| formula | symmetry | method | formation energy [eV/atom] |
|---|---|---|---|
| B4CaFe4 | P4_2/n, #86 | GGA-PBE | -0.37 |
| AlGeY | Cmcm, #63 | GGA-PBE | -0.67 |